First-principles data

Ru(dmbd)(CO)3 adsorbed on Al-terminated RuAl(100) precovered with 14.9 Al per nm², 1.61 nm² cell, dmbd: 2,3-dimethylbutadiene; RPBE//rev-vdW-DF2 (remark: the same calculation in rev-vdW-DF2 missed its lab check on clean surfaces; the surface itself rearranges; an adsorbed state may be short-lived; the layer is metastable); adsorption energy (negative if bound): 0.78 eV; change in adsorption energy from the clean surface (positive if weaker): 0.53 eV
SF6 adsorbed on hydroxylated β-Ga2O3(010), with 5.8 terminal OH and 5.8 bridging OH per nm², coverage 0.73 per nm², intact; ωB97M-V//r²SCAN+rVV10 (remark: not checked against measurements); adsorption energy (negative if bound): -0.37 eV
SiHMe3 adsorbed on fluorinated bixbyite Y2O3(111), with 3.1 bridging F per nm², coverage 0.52 per nm², intact; RPBE-D3//r²SCAN+rVV10 (remark: not checked against measurements); adsorption energy (negative if bound): -0.85 eV
HCHO adsorbed on Ru(0001) precovered with 1.9 (Cp) per nm², 1.59 nm² cell; RPBE//rev-vdW-DF2 (remark: the same calculation in rev-vdW-DF2 missed its lab check on clean surfaces); adsorption energy (negative if bound): -0.45 eV
Ti(NMe2)4 adsorbed on GaN(0001), with OH on three in four of the top Ga atoms and H2O on the rest, coverage 0.95 per nm², intact; rev-vdW-DF2//r²SCAN+rVV10 (remark: not checked against measurements; the slab has an unscreened polarization field; the surface is metastable, as it has a lower form; at best metastable, as a reacted form is lower in r2SCAN+rVV10); adsorption energy (negative if bound): -0.64 eV
SiH3(NMe2) adsorbed on α-cristobalite SiO2(101) with 4.9 Cl per nm², coverage 0.61 per nm², intact; HSE06-D3//r²SCAN+rVV10 (remark: not checked against measurements); adsorption energy (negative if bound): -0.44 eV
XeF2 on clean Pd(111), coverage 0.95 per nm², intact; vdW-DF2 (remark: the same calculation in r2SCAN+rVV10 missed its lab check; at best metastable, as a reacted form is lower in r2SCAN+rVV10); adsorption energy (negative if bound): -0.60 eV
cyclo[CH2CH2CH2CH2CH2CH2CH2CH2] adsorbed on Al/Cu-terminated η2-CuAl(001) (axes b < c < a); rev-vdW-DF2 (remark: this method missed its lab check); adsorption energy (negative if bound): -0.58 eV; formation energy (against CH4(g) and H2(g)): 4.89 eV
Ti(OiPr)4 adsorbed on hydroxylated bixbyite In2O3(111), with 3.4 bridging OH per nm², coverage 0.56 per nm², intact; RPBE-D3//r²SCAN+rVV10 (remark: not checked against measurements); adsorption energy (negative if bound): -1.62 eV
HfCp(NMe2)3 adsorbed on bare InP(110), coverage 0.68 per nm², intact; HSE06-D3//r²SCAN+rVV10 (remark: the same calculation in r2SCAN+rVV10 missed its lab check); adsorption energy (negative if bound): -1.60 eV
MoCl5 on clean Ni(111), coverage 1.20 per nm², intact; r²SCAN+rVV10 (remark: this method missed its lab check); adsorption energy (negative if bound): -4.82 eV
SiH3N(CH3)2 adsorbed on Ni-terminated δ-Ni2Si(100) (axes b < a < c) precovered with 3.8 N(CH3)2 per nm², 1.05 nm² cell; r²SCAN+rVV10//rev-vdW-DF2 (remark: the same calculation in rev-vdW-DF2 missed its lab check on clean surfaces; the surface itself rearranges; the layer rearranges into a higher form than its reference, and a lower one may exist); adsorption energy (negative if bound): -1.77 eV